formula	system	method	remark	result
free-standing wurtzite (P6_3mc) GaN(0001) slab with 7 cation layers	2×2 cell, 3 pairs of OH⁻ (+ face) and H⁺ (− face), 1 Ga → Al per 35 Å² cell, dopants in the outermost cation plane at the − face	r²SCAN+rVV10	not checked against measurements	site-averaged aluminum effective coordination number 3.9; average Al bond length 1.885 Å; average Bader charge on the aluminum atoms 2.42 e; average change in bond vectors far from the dopants 0.00 Å
antipolar o-HfO<sub>2</sub> (001) film (Pbca, freestanding, 6 cation layers thick)	indexed to 10.0 Å × 5.2 Å × 5.0 Å, uncovered surfaces, 1 Al for Hf and 1 H_i per 52 Å² of cell area, dopants in the subsurface cation layer	r²SCAN+rVV10	not checked against measurements; includes a lasting rearrangement of the host; includes a move of the H to the surface	site-averaged aluminum effective coordination number 5.8; average Al bond length 1.896 Å; average Bader charge on the aluminum atoms 2.52 e; smallest Al-to-H distance r<sub>min</sub> 2.52 Å; average change in bond vectors far from the dopants 0.01 Å